Calculations on BaCo₂Ga₃Al₆ [P6/mmm] with r2SCAN meta-GGA yield a worst-axis ρ_0λ of 43.5 ×10⁻¹⁶ Ω m².
With r2SCAN+rVV10 shifted to the HSE06 gap, we obtain for Na₂Li₃TlBr₆ [C2/m] a real part of the refractive index for E ∥ b at 589 nm of 1.90, a principal refractive index at 589 nm (40° from a) of 1.92 and a refractive index (589 nm, 25° from c) of 1.96.
Calculations on Ba2Bi [P4/nmm] with r2SCAN+rVV10 shifted to the HSE06 gap yield a theoretical absorption onset energy minus bandgap of 0.29 eV, a photon energy hν at the 10 per micron onset of direct absorption of 1.04 eV, a direct contribution to the absorption coefficient at 589 nm of 14 per μm and an ideal solar conversion efficiency of a 0.5 micron thick PV cell without phonon-assisted absorption of 7.8 %.
With r2SCAN meta-GGA, we obtain for Rb₂PbIn₂O₆ [C2/m] a theoretical E_gap of 2.18 eV.
Calculations on DyAl3(BO3)4 [R32] with r2SCAN meta-GGA yield a Dy 5d PDOS per atom integrated over occupied states of 1.1, a centre of gravity of the occupied Dy 5d states with respect to the top of the valence band of -3.14 eV, an Al 3p PDOS per atom integrated over occupied states of 0.7, a centre of gravity of the occupied Al 3p states with respect to the top of the valence band of -4.47 eV, a B 2p PDOS per atom integrated over occupied states of 1.0 and a centre of gravity of the occupied B 2p states with respect to the top of the valence band of -4.72 eV.
Calculations on La2YNi2 [P4/mbm] with r2SCAN meta-GGA yield a reflectance (λ = 450 nm) of 60 %, a reflectance (λ = 550 nm) of 62 %, a reflectance (λ = 633 nm) of 64 % and a reflectance (λ = 650 nm) of 64 %.
With r2SCAN meta-GGA, we obtain for MnInHfS3 [Cmcm] a magnitude of m_s(Mn) with SOC of 3.77 Bohr magnetons and a magnitude of m_s(Hf) with SOC of 0.15 Bohr magnetons.
Calculations on Mg2InVO6 [R3] with r2SCAN meta-GGA yield a theoretical minimum direct band gap of 2.24 eV.
With r2SCAN meta-GGA, we obtain for Sr2TlSi2 [Cmmm] a width of the photon-energy range with hyperbolic dispersion of 0.17 eV and a ⟨ε_2^inter⟩ (800–2500 nm) of 12.
Calculations on Ca₂Cu₂Sn [C2/c] with r2SCAN meta-GGA yield an average atomic basin volume of calcium from Bader analysis of 14.7 Å^3, an average atomic basin volume of copper from Bader analysis of 22.3 Å^3 and an average atomic basin volume of tin from Bader analysis of 35.3 Å^3.
Calculations on La₈CuGe₅ [I-4] with r2SCAN meta-GGA yield a La 5d PDOS per atom integrated over occupied states of 2.1, an occupied La 5d band center relative to the Fermi level of -1.73 eV, a La 4f PDOS per atom integrated over occupied states of 0.1, an occupied La 4f band center relative to the Fermi level of -1.20 eV, a Cu 3d PDOS per atom integrated over occupied states of 9.7 and an occupied Cu 3d band center relative to the Fermi level of -3.10 eV.
Calculations on RhPt4 [R-3m] with r2SCAN meta-GGA yield a magnetic moment per atom of 0.00 μB/atom.